- alpha-quartz GeO<sub>2</sub>, substitutional Mg impurity at the Ge site, charge +2, spin 2, about C1 symmetry, nucleus: Ge with 4 O at 1.72 to 1.82 Å, 4.24 Å from the atom with the most spin: r2SCAN on HSE06 geometries (remark: a lower, rearranged state exists; the ground state is unsure; the isotropic part lacks core polarization) ⁷³Ge isotropic HF parameter a 4.23 MHz, ⁷³Ge anisotropic hf coupling A<sub>aniso</sub> (A∥ = A<sub>iso</sub> + 2A_aniso) 0.10 MHz
- bare monoclinic HfO2(001), surface Hf atom (bonded to 6 O; 0.8 Å below the adsorbate-free surface's top heavy atom) beside intact adsorbed Si2H6, coverage 0.95 per nm²: HSE06 ΔSCF on r2SCAN+rVV10 geometries (remark: its lab check passed, but had no case like this; the surface is metastable, as it has a lower form; at best metastable, as a reacted form is lower; a bond of the surface opens; less sure for a transition metal in a compound) Hf 4f7/2 CLS relative to the substrate component 0.11 eV